Simulation summary

Crystal	Space group	Case	Method	Result
sodium titanium chromium oxide Na₄TiCrO₆	C2/c	-	PBE+U	largest spin moment on one atom 2.150 μB
strontium scandium lead oxide SrSc₂PbO₆	P4/mmm	at 3 GPa	BLYP	computed band gap 0.00 eV
Ge₄Si₂Ti₂W	C2	+2.4% uniaxial strain along [010], other dimensions held	MACE-MPA-0 (machine-learned potential)	energy relative to the unstrained cell 6.511 meV/atom; uniaxial stress, positive in tension 5.468 GPa
LiCuBr2	-	sheet	DFT (LDA)	ionization potential 5.69 eV